Calculated properties

Calculations on FeZn2Al4Ga2 (Amm2) with r2SCAN (remark: doubtful: the cell and its end members may not have kept one structure) yield an energy of mixing from FeZn2Al6 and FeZn2Ga6 in the P-62m structure of -2.085 meV/atom.